r2SCAN+D3(BJ) run on monoclinic AuNO2F6 (space group P2/m), pressure: 1 GPa finished: mean atomic volume = 12.3 A^3/atom
HSE06 run on Nb2Mn3Ge (space group R-3m) (remark: doubtful) finished: mean atomic volume = 16.4 A^3/atom
HSE06 run on tetragonal Cs3AuI2 (space group I4/mmm) finished: mean atomic volume = 57.5 A^3/atom
r2SCAN run on monoclinic V2Cu (space group P21/m) finished: mean atomic volume = 12.6 A^3/atom
LDA run on tetragonal ordered Sr0.5Ca0.5S3 (space group P-4) finished: mean atomic volume = 19.6 A^3/atom
HISS run on orthorhombic TaPd (space group Pmma) finished: mean atomic volume = 16.0 A^3/atom
HSE06 run on orthorhombic Ti4In (space group Immm) finished: mean atomic volume = 18.0 A^3/atom
LDA run on rhombohedral MgZrN2 (space group R-3m), biaxially strained by +2% in the (0001) plane finished: mean atomic volume = 11.3 A^3/atom
PET-MAD-S 1.6 (machine-learned potential) run on tetragonal Ir5Pt3 (space group P4/mmm) finished: mean atomic volume = 14.6 A^3/atom
LDA run on Sn3SbO4F3 (space group R3) finished: mean atomic volume = 15.9 A^3/atom
PET-MAD-S 1.6 (machine-learned potential) run on KLiZrF6 (space group P312) finished: mean atomic volume = 15.9 A^3/atom
PBEsol run on tetragonal Cu2ScAlSe4 (space group I-42m), biaxially strained by +1% in the (001) plane finished: mean atomic volume = 22.5 A^3/atom